Calculated properties

Formula; System; Functional; Remark; Result
gaseous RuF2(CO)4⁺; doublet, cation of: tetracarbonyldifluororuthenium; ωB97X-D3(BJ); -; "largest C-Ru-F angle 176 degrees; F-Ru-F angle 99 degrees"
amorphous InGaZnO4 (cooled at 270 K/ps); O atom (neighbours Zn at 1.97 Å (which has 4 O), Zn at 1.97 Å (4 O), Zn at 2.05 Å (4 O), In at 2.20 Å (6 O)), defect-free, quenched sample 4, 1 eV broadening, energy scale calibrated to ZnO's measured peak; r²SCAN with half a core hole; "not checked against measurements; a learned potential made the glass"; "peak cross-section of the O K-edge absorption (1st of 3 peaks) 1.16 Mb; peak cross-section of the O K-edge absorption (2nd of 3 peaks) 0.50 Mb; peak cross-section of the O K-edge absorption (3rd of 3 peaks) 0.51 Mb"
non-crystalline In–Ga–Zn oxide with [In]:[Ga]:[Zn] = 3:1:2; "In atom (bonded to 5 O; 2.60 Å from the defect) at interstitial H (charge -1; as a hydroxyl; nearest metals Zn at 2.4 Å, Zn at 2.4 Å, Zn at 2.6 Å, In at 2.6 Å and In at 2.7 Å)"; LAK on r²SCAN geometries; "such values missed their lab check, which had only other elements; a learned potential made the glass; it may ionize in a larger cell; metals trap two of the electrons, and in HSE06 such forms are almost never as stable as charge +1"; quadrupole coupling C_Q of ¹¹⁵In 163 MHz
Si(100)(2×1)-F, one F atop each dimer atom; "etch step (*Si)2(*SiF)GeF + F2(g) → (*Si)2GeF2 + *SiF2 (F2 breaking the Ge-Si dimer bond; Ge in place of the reacting Si atom), in-plane supercell area: 1.18 nm2"; r²SCAN+rVV10; -; "length of the new Ge-F bond in the product 1.72 Å; length of the new Si-F bond in the product 1.59 Å"
the gas-phase ligand exchange YCl3 + Si2H6 → YHCl2 + SiH3SiH2Cl; -; ωB97X-D3(BJ); -; "reaction entropy at 298 K and 1 bar 28.5 J/(mol K); zero-point contribution to the reaction enthalpy -5.4 kJ/mol"
Ru(0001), with a quarter layer of O in hcp hollows (2×2); "C atom (in C2H5; bonded to 2 H and C, and to 2 Ru of the surface) of reacted RuCpEt(CO)2 (split into C7H5O2Ru (on Ru) and C2H5 (on Ru)), coverage 0.99 per nm²"; PBEsol ΔSCF on r²SCAN+rVV10 geometries; "its lab check passed, but had no case like this; other products may be lower"; core-level C 1s binding energy (from the Fermi level, calibrated to one measured line) 283.85 eV
interstitial F at the Σ5 (210)[001] symmetric tilt grain boundary in L12 Al3Sc; 0.89 solute atoms per nm²; RPBE; not checked against measurements; segregation energy from the same sort of site in bulk Al3Sc (negative if bound) (most stable site) -1.07 eV
Si-O hydrolysis step in acidic wet etching of low-k OSG (modeled by the Si(OSiH3)(CH3)2-OSiH3 cluster) with aqueous H3O⁺; microsolvated by 3 extra waters, 1 mol/L etchant, associative route; ωB97M-V/C-PCM//B3LYP-D4; "this method missed its lab check; probably too high, as the hydronium must stay beside the bond"; "Gibbs energy barrier at 25 °C (largest rise from the reactants or any minimum reached first) 90.3 kJ/mol; log10 of the Eyring rate per bond in s⁻¹ (25 °C, 1 mol/L of etchant) -3.0"
α-In2Se3-structured In2S3 single layer; at -4% biaxial strain, in a form with sixfold metals and the middle anion centred (AbCaB), on the polar form's lattice; PBEsol; not checked against measurements; energy relative to the polar form -131.13 meV per 5-atom cell
amorphous In-Zn oxide (In:Zn = 5:1); "In atom (bonded to 6 O; 2.71 Å from the defect) at interstitial H (charge -1; as a hydroxyl; nearest metals In at 2.5 Å, In at 2.6 Å, In at 2.6 Å, In at 2.7 Å and In at 3.0 Å)"; r2SCAN; "not checked against measurements; a learned potential made the glass; it may ionize in a larger cell; metals trap two of the electrons, and in HSE06 such forms are almost never as stable as charge +1; includes a lasting rearrangement of the glass; without the cell's charged background, about 0.2 eV higher per unit of positive charge; with the core hole its sign may differ"; "initial-state In 1s binding-energy shift (relative to its element's mean in the defect-free film) -0.31 eV; initial-state In 1s binding-energy shift (relative to the same atom without the defect) 0.10 eV"
non-crystalline In–Ga–Zn oxide with [In]:[Ga]:[Zn] = 4:1:1; "O atom (bonded to 1 In, 1 Ga and 2 Zn; 2.50 Å from the defect) at interstitial H (charge +1; as a hydroxyl; nearest metals Ga at 2.5 Å, In at 2.5 Å, In at 2.5 Å, Zn at 2.7 Å and In at 3.3 Å)"; HSE06 on r²SCAN geometries; "such values missed their lab check; a learned potential made the glass; the sign means little, as η is near 1"; quadrupole coupling C_Q of ¹⁷O 3.19 MHz
the aqueous equilibrium [Mo(OH)4(H2O)2] ⇌ [Mo(OH)5(H2O)]⁻ + H⁺; -; ωB97M-V/SMD//B3LYP-D4 with no outer waters and a literature proton hydration energy; "this method missed its lab check; the method's mean absolute error on like measurements is 4.1 log units"; "pKa at 25 °C 7.9; standard Gibbs energy of reaction at 25 °C 44.9 kJ/mol"
mixed-dimer (2×4) reconstruction of clean InP(001); "reaction SiH4(g) → SiH3* + H* (dissociative adsorption; SiH3 goes to the P atom and H to the In atom) at the two atoms of one dimer (bare In and bare P), 2.77 nm² simulation cell"; r²SCAN+rVV10; this method missed its lab check on barriers; "activation barrier (from the adsorbed state) 0.76 eV; transition-state energy (relative to the separated reactants) 0.54 eV; reverse barrier 1.26 eV; overall barrier (largest rise from any state to a later one) 0.76 eV"
reaction Ir(C2H4)2Cp(g) + AlCl3(g) + 2 H2(g) → IrAl(s) + CpH(g) + 2 C2H4(g) + 3 HCl(g); -; ωB97M-V with measured sublimation enthalpies and rev-vdW-DF2's formation energy of the solid; this method missed its lab check; reaction enthalpy at 298 K 1.38 eV
Rh(acac)3 + O → Rh(CH3C(O)CHC(CH2)O)(acac)2 + OH (reactants and products adsorbed on Rh(211)); acac: acetylacetonate; RPBE//rev-vdW-DF2; -; activation barrier from the separately adsorbed reactants 2.37 eV
the aqueous cleavage of the Si-O bond of SiF3-OSiH3 (a cluster model of SiO2) by water (helped by HF); 3 further explicit waters, etchant at 1 mol/L, associative path; ωB97M-V/SMD//B3LYP-D4; this method missed its lab check; "electronic energy of the reactant complex relative to the separated reactants -27.3 kJ/mol; electronic energy of the first transition state relative to the separated reactants (Si-O forms) -21.9 kJ/mol; electronic energy of the first intermediate relative to the separated reactants (adduct) -44.1 kJ/mol; electronic energy of the second transition state relative to the separated reactants (2 H transfers) -37.4 kJ/mol; electronic energy of the second intermediate relative to the separated reactants (adduct) -47.3 kJ/mol; electronic energy of the third transition state relative to the separated reactants (2 H transfers) -21.9 kJ/mol"
Zn in fcc Cu (at the Σ3 (112)[1-10] STGB); solute concentration per unit boundary area: 1.6 nm⁻²; RPBE; the same calculation in r2SCAN missed its lab check; segregation energy from its most stable site in bulk Cu (negative if bound) (most stable site) -0.06 eV
bare C54-TiSi2(001); C atom (bonded to 3 H and In, and to Ti of the surface) of intact adsorbed InMe3, coverage 0.64 per nm²; PBEsol ΔSCF on r²SCAN+rVV10 geometries; "not checked against measurements; the thin slab distorts; the surface is metastable, as it has a lower form; at best metastable, as a reacted form is lower"; core-level C 1s binding-energy shift (relative to C bonded to 3 H and In in gaseous InMe3, after adding the adsorbate-free surface's work function) -1.99 eV
interstitial H at the Σ5 (210)[001] symmetric tilt grain boundary in CsCl-type NiAl; 1.36 solute atoms per nm²; RPBE; not checked against measurements; segregation energy from the same sort of site in bulk NiAl (negative if bound) (most stable site) -0.62 eV
Ni occupying a single Si vacancy 1.4 Å below the MnP-type RhSi(011) surface with Si termination; axes chosen so that b < a < c; rev-vdW-DF2; this method missed its lab check on pure metals; "substitution energy (Ni taken from ferromagnetic solid Ni, Si returned to solid Si) 2.49 eV; segregation energy (from the like site 4.2 Å deep, negative if this site is favored) -0.18 eV"
Si(NH2)2 + NH2 dissociation channel of the isolated Si(NH2)3 molecule; -; r²SCAN-D4//ωB97X-D3(BJ); not checked against measurements; bond dissociation energy at 0 K 2.50 eV
gas-phase dissociative ionization e⁻ + Ga(acac)3 → Ga(acac)2 + acac⁺ (rearranged) + 2 e⁻; acac: acetylacetonato; r²SCAN-D4//ωB97X-D3(BJ); not checked against measurements; thermochemical threshold energy at 0 K 12.45 eV
substrate-free ZrO2 film 6 cation layers thick, cut parallel to the (001) plane of the tetragonal P42/nmc crystal; 1 adsorbed HCl per face per 26 Å² surface unit cell, indices based on a 3.6 × 3.6 × 5.2 Å unit cell; r²SCAN+rVV10; "not checked against measurements; the film left that phase as it relaxed, and what it became depends on the search"; "effective coordination number in cation layer 1 (counted from the surface, mean of both faces) 5.9; effective coordination number in cation layer 2 (counted from the surface, mean of both faces) 6.4; effective coordination number in cation layer 3 (counted from the surface, mean of both faces) 6.6"
gas-phase EI fragmentation pathway PbF4 + e⁻ → PbF3 + F⁺ + 2e⁻; -; PBE0-D3(BJ)//ωB97X-D3(BJ); not checked against measurements; thermochemical threshold energy at 0 K 20.31 eV